Simulation summary

the reaction Ru(Me-amd)2* → Ru(CH3NC(CH2)NCH3)(Me-amd)* + H* on Ru(10-11), Me-amd: N,N'-dimethylacetamidinate; RPBE//rev-vdW-DF2; activation energy from the adsorbed reactant: 0.34 eV
loss of one Cl atom from adsorbed MoO2Cl2 to the Mo(321) surface, leaving MoO2Cl* and Cl*, at an oxygen precoverage of 10.8 atoms per nm², 1.11 nm² surface supercell; optB88-vdW//rev-vdW-DF2 (remark: the same calculation in rev-vdW-DF2 missed its lab check on clean surfaces' barriers; the layer rearranges into a higher form than its reference, and a lower one may exist; an adsorbed state may be short-lived; further bonds break past the saddle); activation energy from the adsorbed reactant: 0.18 eV